{"formula": "LaPd7B2", "sg": "P-6m2", "xc": "DFT-r2SCAN", "net magnetic moment μ [μB/atom]": 0.0}
{"formula": "LiAgZnS2", "sg": "P2/m", "xc": "r2SCAN+rVV10", "net magnetic moment μ [μB/atom]": 0.0}
{"formula": "Zr2Nb3Se", "sg": "P4/nmm", "xc": "DFT-r2SCAN", "net magnetic moment μ [μB/atom]": 0.0}
{"formula": "NaHfSeS", "sg": "R-3m", "xc": "r2SCAN+rVV10", "net magnetic moment μ [μB/atom]": 0.0}
{"formula": "CsBi3Se5", "sg": "Pnma", "xc": "r2SCAN+rVV10", "net magnetic moment μ [μB/atom]": 0.0}
{"formula": "YPaOs2Ge4", "sg": "Immm", "xc": "DFT-r2SCAN", "remark": "the magnetic order is undecided", "net magnetic moment μ [μB/atom]": 0.0}
{"formula": "YbCu4In", "sg": "F-43m", "xc": "DFT-r2SCAN", "net magnetic moment μ [μB/atom]": 0.0}
{"formula": "K2SnP2", "sg": "Ibam", "xc": "optB88-vdW", "net magnetic moment μ [μB/atom]": 0.0}
{"formula": "Au2ZnAl", "sg": "Fm-3m", "xc": "DFT-r2SCAN", "net magnetic moment μ [μB/atom]": 0.0}
{"formula": "Cd3In2Te6", "sg": "R3", "xc": "DFT-r2SCAN", "net magnetic moment μ [μB/atom]": 0.0}
{"formula": "Zr2SnB", "sg": "P63/mmc", "xc": "DFT-r2SCAN", "net magnetic moment μ [μB/atom]": 0.0}
{"formula": "YSc6Os3", "sg": "P4/mmm", "xc": "DFT-r2SCAN", "net magnetic moment μ [μB/atom]": 0.0}